Calculated properties

A (001)-oriented surface of InAg$_{8}$ [I4/mmm] (film 8.3 angstroms in thickness) was studied in HSE (remark: doubtful: it includes the strain energy of another functional's geometry), where its γ$_{surf}$ equals 0.86 J/m². Within WC, a sheet of BiSbSe3 is found to have a theoretical band gap E$_{g}$ of 0.56 eV. AsSe$_{2}$ [C2/m] was studied in PET-MAD-S 1.6+D3(BJ) (machine-learned potential), where its heat of formation equals -0.08 eV per atom. A (110)-oriented surface of TiWO$_{4}$ [I4$_{1}$md] (film 7.1 angstroms in thickness) was studied in HSE (remark: doubtful), where its E$_{vac}$ − E$_{CBM}$ equals 4.39 eV. Within DFT-LDA, the neutral point defect $\mathrm{v_{Si}}$ in ZnMgSiO$_{4}$ [Pmc2$_{1}$] (periodic cell with 28 atoms) (remark: doubtful: the moment doesn't fit the electron count, so bands are partly filled on this k-mesh) is found to have a net spin magnetization integrated over the cell of 2.944 Bohr magnetons and a maximum spin magnetic moment on a single atom of 0.531 Bohr magnetons. The (11-20) surface of Zr4SnC2Se [P-6m2] (8.5 Å film) was studied in r²SCAN, where its avg. NN distance r$_{NN}$ equals 2.394 Å, its film thickness (nucleus to nucleus) equals 7.665 Å and its minimum nearest-neighbour distance equals 2.190 Å. Within GGA-PBEsol, the point defect $\mathrm{Al_{Ge}}$ (site 3 of 3) in NiCo$_{7}$SiGe$_{3}$ [Pm] (1-in-6 replacement) is found to have a density of states within about 0.4 eV of the Fermi energy of 1.031 states/eV per atom, a spin polarisation near the Fermi level of -14.44 %, a net spin magnetization integrated over the cell of 5.173 Bohr magnetons and a maximum spin magnetic moment on a single atom of 0.530 Bohr magnetons. Within r²SCAN+SOC, the point defect $\mathrm{Te_{P}}$ in In$_{4}$N$_{2}$PAs [P3m1] (1-in-4 replacement) is found to have a density of states within about 0.4 eV of the Fermi energy of 0.087 states/eV per atom. vysotskite (palladium(II) sulfide) [P4$_{2}$/m] was studied in HSE, where its theoretical largest gap near E$_{F}$ equals 0.878 eV and its theoretical E$_{LUMO}$ − E$_{HOMO}$ equals 0.878 eV. Experiment gives PdS (P42/m) a band gap of 1.6 eV. The (10-10) surface of IrRh2CoAl4 [R-3m] (3.6 Å film) was studied in HSE, where its density of states within about 0.2 eV of the Fermi energy equals 0.275 states/eV per atom, its spin polarisation near the Fermi level equals -4.34 % and its maximum spin magnetic moment on a single atom equals 1.981 Bohr magnetons. Within PET-OMat-S+D3(BJ) (machine-learned potential), ordered CdS$_{0.4}$Te$_{0.6}$ [Imm2] is found to have a compression modulus of 45 GPa. Within r²SCAN, the point defect $\mathrm{Ag_{Sn}}$ (6-fold site) in Sn$_{3}$As$_{2}$Se$_{6}$ [P$\bar{3}$] (1-in-9 replacement) is found to have a unit cell dimension a of 7.185 Å, a lattice parameter c of 6.797 Å, an average of the 6 shortest interatomic distances from the doping site of 2.897 Å and a relative change in mean atomic volume of -3.187 %. Sn$_{4}$Pb$_{2}$S$_{3}$Se$_{3}$ [P2/m] was studied in r²SCAN+rVV10, where its average volume per atom equals 26.2 Å³ per atom. Within BEEF-vdW, Cl substituting for Se (site 1 of 4) in Pt5Se8Te2 [P-1] (1 in 16) is found to have a density of states within about 0.4 eV of the Fermi energy of 0.287 states/eV per atom. A (11$\bar{2}$0)-oriented surface of BiTi$_{4}$N$_{2}$S [P$\bar{6}$m2] (film 6.4 angstroms in thickness) was studied in r²SCAN+SOC, where its density of states within about 0.2 eV of the Fermi energy equals 0.627 states/eV per atom. The neutral point defect $\mathrm{Si_{Rh}}$ in RhLaSiN [P4/nmm] (periodic cell with 32 atoms) was studied in HSE, where its density of states within about 0.4 eV of the Fermi energy equals 0.260 states/eV per atom. Within MS-B86bl, the neutral point defect $\mathrm{Ca_{Ag}}$ (site 2 of 5) in Al$_{3}$Ag$_{7}$Ca$_{2}$ [P2/m] (periodic cell with 24 atoms) is found to have a density of states within about 0.4 eV of the Fermi energy of 0.385 states/eV per atom. Within GGA-PBEsol, the neutral point defect $\mathrm{v_{Zr}}$ in NiNbZrP [P2$_{1}$/m] (periodic cell with 32 atoms) is found to have a density of states within about 0.4 eV of the Fermi energy of 0.772 states/eV per atom. Within HSE, a (11$\bar{2}$0)-oriented surface of CoIr [P$\bar{6}$m2] (film 4.0 angstroms in thickness) is found to have a density of states within about 0.2 eV of the Fermi energy of 0.294 states/eV per atom, a spin polarisation near the Fermi level of 11.59 % and a maximum spin magnetic moment on a single atom of 2.380 Bohr magnetons. Within TM, the (110) surface of RuCuGa2 [P4/mmm] (8.8 Å film) is found to have a density of states within about 0.2 eV of the Fermi energy of 0.473 states/eV per atom. Within GGA-PBEsol, a (100)-oriented surface of IrBaGe [P4/nmm] (film 10.5 angstroms in thickness) is found to have a WF of 2.66 eV. Within LDA+SOC, Fe$_{2}$YGeP [I4mm] is found to have a density of states within about 0.4 eV of the Fermi energy of 0.665 states/eV per atom. A (11$\bar{2}$0)-oriented surface of Cd$_{2}$Mg$_{2}$Se$_{3}$Te [R3m] (film 6.5 angstroms in thickness) was studied in HSE, where its γ$_{surf}$ equals 0.37 J/m². The neutral point defect $\mathrm{v_{O}}$ (5-fold site) in Ca$_{6}$GeO$_{8}$ [Fm$\bar{3}$m] (periodic cell with 30 atoms) was studied in DD-RSH-CAM, where its theoretical largest gap near E$_{F}$ equals 4.386 eV and its theoretical E$_{LUMO}$ − E$_{HOMO}$ equals 4.386 eV. Within BEEF-vdW, Cd substituting for Al in La2Ir4AlSn3 [P-4m2] (1 in 4) is found to have a density of states within about 0.4 eV of the Fermi energy of 0.621 states/eV per atom. In$_{4}$V [Im$\bar{3}$m] was studied in MACE-MPA-0 (machine-learned potential), where its average volume per atom equals 25.0 Å³ per atom. Hf substituting for Ta (12-fold site) in Ta3B2 [P4/mbm] (1 in 24) was studied in vdW-DF3-opt1 (remark: doubtful: the average over energy may be far from the value at the Fermi level itself, and can even change the other way), where its density of states within about 0.4 eV of the Fermi energy equals 0.317 states/eV per atom. The point defect $\mathrm{Ga_{Sn}}$ (site 3 of 3) in Sn$_{3}$NbS$_{7}$Se [P3m1] (1-in-9 replacement) was studied in r²SCAN+SOC, where its density of states within about 0.4 eV of the Fermi energy equals 0.375 states/eV per atom. Within PBEsol+D3(BJ), BeZnTeSe [Pmc21] is found to have an average volume per atom of 21.3 Å³ per atom. Within GGA-PBEsol, CaS2 [Immm] is found to have a compression modulus of 49 GPa. The neutral point defect $\mathrm{F_{i}}$ in In$_{5}$ZnTe$_{8}$ [C2] (periodic cell with 28 atoms) was studied in r²SCAN, where its largest host-atom relaxation distance equals 0.308 Å. Within AM05, NiIr$_{6}$Ru [P4/mmm] is found to have a density of states within about 0.4 eV of the Fermi energy of 1.064 states/eV per atom.